Crystal  Space group  System  Method  Remark  Result
(001)-oriented Zr8Si surface  I4/mmm, tetragonal  d_slab = 8.4 Å  GGA-PBEsol  -  density of states within about 0.2 eV of the Fermi level 1.391 states/eV per atom
(10-10)-oriented AlFe3 surface  P63/mmc, hexagonal  d_slab = 8.8 Å  HSE  -  density of states within about 0.2 eV of the Fermi level 0.278 states/eV per atom; spin polarisation near the Fermi level -16.51 %; largest spin moment on one atom 3.088 μB
TiRh2Al3  -  (110) film, about 8 Å thick (on the ordered crystal's own axes), with Cu for the outermost Al  HSE  -  density of states within about 0.2 eV of the Fermi level 0.507 states/eV per atom
Mn8N  Fm-3m  (111) surface, 8.2 Å film  GGA-PBEsol  doubtful  density of states within about 0.2 eV of the Fermi level 0.932 states/eV per atom; spin polarisation near the Fermi level -28.39 %; largest spin moment on one atom 2.815 μB